Within r²SCAN, O diffusion along the Σ9 (221)[1-10] STGB in bcc Mo (remark: this method missed its lab check; the path in the bulk is nearly flat, and its top is unsure) is found to have an activation energy in the easiest direction minus the bulk value of 1.36 eV and a minimum Qgb plus segregation energy, relative to lattice diffusion of -1.48 eV.